First-principles data

crystal, space group, system, method, result
In3CuMg4, P4/mmm, (104) facet, DFT (r2SCAN), WF 3.9 eV
GeI2Cl, C2/m, (100) facet, r2SCAN+rVV10, E_surf 0.1 J m⁻²
TaTiN3, P21/c, -, hybrid DFT (HSE06), average volume per atom 10 Å³ per atom
ordered CuGaTe1.5S0.5, C2, -, r2SCAN+rVV10, average volume per atom 25 Å³ per atom
AuPb, P63/mmc, -, RPBE, O adsorption energy (RPBE) 1.16 eV; ΔE_OH* (RPBE) 0.42 eV; RPBE-calculated ΔE_ads(O) − ΔE_ads(OH) 0.74 eV
Li3CaMnN3, R-3, "neutral N vacancy, N-rich", DFT (r2SCAN), defect formation energy 2.9 eV
Ag2ZnSiS4, Pc, -, "HSE06 with spin-orbit coupling where it matters, averaged at 300 K, over all directions", avg. m_h* at the HSE06 level 1.10 m_e
ZnPt2Nb, I4/mmm, -, DFT (r2SCAN), incompressibility 222 GPa